formula, space group, system, theory, theoretical energy band gap [eV]
Sc3MnCu2Pb3, Amm2, -, vdW-DF, 0.0
Zr2S, P-3m1, "(11-20) surface plane, 10.6 Å thick layer", r2SCAN+SOC, 0.0
Hf2MoPd, P4/mmm, "(110) surface plane, 7.0 Å thick layer", HISS, 0.0
Ni2InSn2, -, "thin (100)-oriented layer, ~9 Å thick ({100} of the parent tetragonal lattice)", HSE, 0.0